Relaxed structures from a DFT study of a free-standing 1.43 nm thick (11-20) film of Cu2Al3 (P-3m1); 7 atomic layers

They can include metastable forms, forms that only their symmetry keeps from distorting, and reference structures, such as a clean host or a free molecule. Many lattices were held, and may come from another functional.

A film (21 Al and 14 Cu atoms), relaxed in PBEsol:
35
Lattice="4.9895 0 0 0 7.0949 0 0 0 27.3" pbc="T T F"
Al 0 0 7.309
Al 1.747 2.363 7.433
Al 3.243 4.732 7.433
Cu 4.26 2.385 7.472
Cu 0.729 4.71 7.472
Cu 0.757 1.148 9.549
Al 3.23 1.194 9.457
Al 0 3.547 9.511
Al 1.76 5.901 9.457
Cu 4.232 5.947 9.549
Al 0 0 11.601
Al 1.763 2.35 11.563
Cu 4.217 2.376 11.591
Cu 0.772 4.719 11.591
Al 3.227 4.745 11.563
Cu 0.788 1.181 13.65
Al 3.24 1.193 13.65
Al 0 3.547 13.65
Al 1.75 5.902 13.65
Cu 4.201 5.913 13.65
Al 0 0 15.699
Al 1.763 2.35 15.737
Cu 4.217 2.376 15.709
Cu 0.772 4.719 15.709
Al 3.227 4.745 15.737
Cu 0.757 1.148 17.751
Al 3.23 1.194 17.843
Al 0 3.547 17.789
Al 1.76 5.901 17.843
Cu 4.232 5.947 17.751
Cu 4.26 2.385 19.828
Cu 0.729 4.71 19.828
Al 1.747 2.363 19.867
Al 3.243 4.732 19.867
Al 0 0 19.991

A film (21 Al and 14 Cu atoms), relaxed in r2SCAN:
35
Lattice="4.9895 0 0 0 7.0949 0 0 0 27.3" pbc="T T F"
Al 0 0 7.317
Al 1.741 2.367 7.433
Al 3.249 4.728 7.433
Cu 4.257 2.382 7.471
Cu 0.733 4.713 7.471
Cu 0.766 1.149 9.548
Al 3.235 1.192 9.451
Al 0 3.547 9.51
Al 1.754 5.902 9.451
Cu 4.223 5.946 9.548
Al 0 0 11.6
Al 1.756 2.351 11.562
Cu 4.206 2.376 11.587
Cu 0.783 4.719 11.587
Al 3.234 4.744 11.562
Cu 0.798 1.182 13.65
Al 3.246 1.193 13.65
Al 0 3.547 13.65
Al 1.743 5.902 13.65
Cu 4.192 5.913 13.65
Al 0 0 15.7
Al 1.756 2.351 15.738
Cu 4.206 2.376 15.713
Cu 0.783 4.719 15.713
Al 3.234 4.744 15.738
Cu 0.766 1.149 17.752
Al 3.235 1.192 17.849
Al 0 3.547 17.79
Al 1.754 5.902 17.849
Cu 4.223 5.946 17.752
Cu 4.257 2.382 19.829
Cu 0.733 4.713 19.829
Al 1.741 2.367 19.867
Al 3.249 4.728 19.867
Al 0 0 19.983
